Simulation summary

| Crystal | Case | Method | Remark | Result |
|---|---|---|---|---|
| gas-phase reaction MoO2Br2 + NH3 → MoO2Br(NH2) + HBr | - | ωB97M(2)//PBE0-D3(BJ) | not checked against measurements | reaction enthalpy at 298 K 56.9 kJ/mol |
| the gas-phase protolysis Ti(N(CH3)2)3Cp + HCl → Ti(N(CH3)2)2CpCl + HN(CH3)2 | - | r2SCAN-D4//ωB97X-D3(BJ) | the same calculation in ωB97M-V missed its lab check on transition metals' reaction enthalpies | enthalpy of reaction at 298 K -106.5 kJ/mol |
| the gas-phase reaction ScEt3 → ScHEt2 + C2H4 | - | ωB97M(2)//PBE0-D3(BJ) | not checked against measurements | reaction enthalpy at 298 K 119.5 kJ/mol |
| the gas-phase reaction Al(CH3CH(CH2)CH3)Br2 → Al(CH3CH(CH2)CH3)Br + Br | - | PBE0-D3(BJ) | not checked against measurements | reaction enthalpy at 298 K 413.0 kJ/mol; reaction entropy ΔS at T = 298 K and p = 1 bar 134 J/(mol K) |
| gas-phase reaction cyclo[CH(SiCl3)CHCHCHCH] → Cp + SiCl3 | - | rev-vdW-DF2//PBE0-D3(BJ) | not checked against measurements | reaction enthalpy at 298 K 288.8 kJ/mol |
| gas-phase reaction SiHCl3 + NH3 → SiCl3(NH2) + H2 | - | ωB97M(2)//PBE0-D3(BJ) | - | reaction enthalpy at 298 K -58.8 kJ/mol |
| gas-phase reaction HfCpCl3 + Si(OSiH3)3 → HfCpCl2 + SiCl(OSiH3)3 | second reactant: a molecular model of an E′ centre, which is a threefold Si with an unpaired electron; surface modeled: silica | CCSD(T)//ωB97X-D3(BJ) | not checked against measurements; strong spin-orbit coupling is left out | enthalpy of reaction at 298 K -12.2 kJ/mol |
| gas-phase reaction AgEt → AgH + C2H4 | - | ωB97M(2)//PBE0-D3(BJ) | not checked against measurements | reaction enthalpy at 298 K 89.1 kJ/mol |
| the gas-phase ligand exchange InF3 + Zn(C2H5)2 → In(C2H5)F2 + Zn(C2H5)F | - | r2SCAN-D4//ωB97X-D3(BJ) | not checked against measurements | enthalpy of reaction at 298 K -85.7 kJ/mol |
| gas-phase reaction GaCl2(NEtMe) → GaHCl2 + MeN=CHMe | - | ωB97M(2)//PBE0-D3(BJ) | not checked against measurements | reaction enthalpy at 298 K 115.2 kJ/mol |
| gas-phase reaction Sn(NEtMe)4 + H2O → Sn(NEtMe)3(OH) + HNEtMe | - | ωB97M(2)//PBE0-D3(BJ) | not checked against measurements | reaction enthalpy at 298 K -31.5 kJ/mol |
| the gas-phase reaction MoHF3 → MoF2 + HF | - | ωB97M-V//PBE0-D3(BJ) | not checked against measurements | reaction enthalpy at 298 K 208.8 kJ/mol; Gibbs energy change on reaction at 298 K and 1 bar 166 kJ/mol; Gibbs energy change on reaction at 500 K and 1 bar 137 kJ/mol; Gibbs energy change on reaction at 700 K and 1 bar 108 kJ/mol |
| the gas-phase reaction SiF(CH3)3 → C2H6 + SiFCH3 | - | ωB97M(2)//PBE0-D3(BJ) | not checked against measurements | reaction enthalpy at 298 K 249.7 kJ/mol |
| the gas-phase reaction Al(OiPr)3 + HF → AlF(OiPr)2 + iPrOH | - | ωB97M(2)//PBE0-D3(BJ) | not checked against measurements | reaction enthalpy at 298 K -42.6 kJ/mol |
| gas-phase reaction Ge2H6 + NH3 → GeH3(NH2) + GeH4 | - | ωB97M(2)//PBE0-D3(BJ) | not checked against measurements | reaction enthalpy at 298 K 31.8 kJ/mol |
| gas-phase reaction GeMe3(NHtBu) → GeMe3(NH2) + Me2C=CH2 | - | ωB97M-V//PBE0-D3(BJ) | not checked against measurements | reaction enthalpy at 298 K 61.7 kJ/mol; Gibbs energy change on reaction at 298 K and 1 bar 5 kJ/mol; Gibbs energy change on reaction at 500 K and 1 bar -35 kJ/mol; Gibbs energy change on reaction at 700 K and 1 bar -75 kJ/mol |